Calculations on C5H3NCl4 (Cm, #8) with r²SCAN+D4 yield a volume of 16.6 Å³/atom. With r2SCAN, we obtain for PbNaCs2F6 (Fm-3m, #225) a largest atomic moment of 0.17 μB, a magnetisation of 0.00 T and a lead of parallel spins over the best other order of -2 meV per magnetic atom. With PBE, we obtain for Ba2(NO3)(OH)3 (P-62m) a density of 3.91 g/cm³, an energy above competing phases of -5 meV/atom and a cohesive energy of 4.44 eV/atom. With r²SCAN+rVV10, we obtain for Ba2SrCl6 (P-6) a density of 3.84 g/cm³, an energy above competing phases of 18 meV/atom and a cohesive energy of 4.57 eV/atom. Calculations on Be3Sc4Ge4 (C2/m, #12) with a learned potential yield a height above the crystal of the lowest other structure that a search finds, as a learned potential alone relaxes both of -16 meV per atom. With r²SCAN+U, we obtain for NiAgF3 (Cmmm, #65) a density of 6.13 g/cm³ and an energy above competing phases of 8 meV/atom. With HSEsol, we obtain for SnBa2Br6 (Pnma, #62) a formation energy of -1.89 eV/atom. Calculations on NiLiO2 (C2/m, #12) with r²SCAN+U yield an energy above competing phases of 6 meV/atom.